Calculated properties

When the In-Nb pair (InHf–NbHf) in monoclinic hafnium dioxide [P2$_{1}$/c] (net spin 0 μB at charge 0 and 1 μB at charge -1) is calculated with DD-r2SCAN (remark: such values missed their lab check), the vertical emission energy for radiative capture of an electron by the defect in charge state 0 is 1.24 eV and the vertical photoionization energy for electron emission from charge state -1 is 3.16 eV.

When W on Al's site in wurtzite AlN [P63mc] (net spin 0 μB at charge +3 and 1 μB at charge +2) is calculated with HSE06 (remark: such energies were too low in their lab check), the vertical emission energy for radiative capture of an electron by the defect in charge state +3 is 3.15 eV, the vertical photoionization energy for electron emission from charge state +2 is 4.77 eV, the vertical emission energy for radiative hole capture at charge state +2 is 0.82 eV and the E$_{opt}$ (vertical), hole photoionization to the valence band from charge +3 is 2.44 eV.

When a Cu substitutional on Si (CuSi) in β-silicon carbide (net spin 3 μB at charge 0 and 2 μB at charge -1) is calculated with r2SCAN (remark: the spin is unsure; such energies were too low in their lab check), the vertical emission energy for radiative capture of an electron by the defect in charge state 0 is 0.40 eV, the vertical photoionization energy for electron emission from charge state -1 is 0.88 eV, the vertical emission energy for radiative hole capture at charge state -1 is 0.85 eV and the E$_{opt}$ (vertical), hole photoionization to the valence band from charge 0 is 1.32 eV.

We ran HISS on the Si-vacancy pair (SiAs–VGa) in zinc-blende gallium(III) arsenide (net spin 1 μB at charge -1 and 0 μB at charge -2) (remark: one charge is never the lowest (negative U); such values missed their lab check) and found that its vertical emission energy for radiative capture of an electron by the defect in charge state -1 is 0.75 eV, its vertical photoionization energy for electron emission from charge state -2 is 1.30 eV, its vertical emission energy for radiative hole capture at charge state -2 is 0.42 eV and its E$_{opt}$ (vertical), hole photoionization to the valence band from charge -1 is 0.97 eV.